{"formula": "CrMoP2", "sg": "P-6m2", "case": "4 + 4 superlattice", "xc": "vdW-DF2", "density of states within about 0.4 eV of the Fermi energy [states/eV per atom]": 0.547}
{"formula": "Ta2Co", "sg": "I4/mcm", "xc": "r²SCAN", "density of states within about 0.4 eV of the Fermi energy [states/eV per atom]": 0.871}
{"formula": "Hf3Zr3MnInBi", "sg": "P-6", "case": "1 + 1 superlattice", "xc": "HSE06", "density of states within about 0.4 eV of the Fermi energy [states/eV per atom]": 0.687}
{"formula": "SrCaPd4Al2", "sg": "Pmm2", "case": "1 + 1 superlattice", "xc": "SCAN", "density of states within about 0.4 eV of the Fermi energy [states/eV per atom]": 0.353}